SrAuNpTe₃ (Cmcm, #63) by r2SCAN+rVV10 → Bader partial charge averaged over Sr sites 1.50 e, Bader partial charge averaged over Au sites -0.45 e, Bader partial charge averaged over Np sites 1.65 e, Bader partial charge averaged over Te sites -0.90 e
CoPd3Cu2 (P4/mmm) by DFT-r2SCAN → Bader partial charge averaged over Co sites 0.48 e, Bader partial charge averaged over Pd sites -0.32 e, Bader partial charge averaged over Cu sites 0.23 e
CrV₃S₆ (P1̄, #2) by DFT-r2SCAN → Bader partial charge averaged over Cr sites 1.37 e, Bader partial charge averaged over V sites 1.52 e, Bader partial charge averaged over S sites -0.99 e
MgMn₂S₄ (I4₁/amd, #141) by DFT-r2SCAN → Bader partial charge averaged over Mg sites 1.67 e, Bader partial charge averaged over Mn sites 1.37 e, Bader partial charge averaged over S sites -1.10 e
K₂GeOS₂ (C2/m, #12) by r2SCAN+rVV10 → Bader partial charge averaged over K sites 0.83 e, Bader partial charge averaged over Ge sites 1.83 e, Bader partial charge averaged over O sites -1.31 e, Bader partial charge averaged over S sites -1.09 e
KNiAsO₄·H₂O (Pmn2₁, #31) by r2SCAN+U → Bader partial charge averaged over K sites 0.87 e, Bader partial charge averaged over Ni sites 1.37 e, Bader partial charge averaged over H sites 0.63 e, Bader partial charge averaged over As sites 2.77 e, Bader partial charge averaged over O sites -1.26 e
CeAu₄Zn₂ (I4/mmm, #139) by DFT-r2SCAN → Bader partial charge averaged over Ce sites 1.68 e, Bader partial charge averaged over Au sites -0.67 e, Bader partial charge averaged over Zn sites 0.49 e
Sc2Pt4InSi (Amm2) by DFT-r2SCAN → Bader partial charge averaged over Sc sites 1.70 e, Bader partial charge averaged over Pt sites -1.19 e, Bader partial charge averaged over In sites 0.48 e, Bader partial charge averaged over Si sites 0.88 e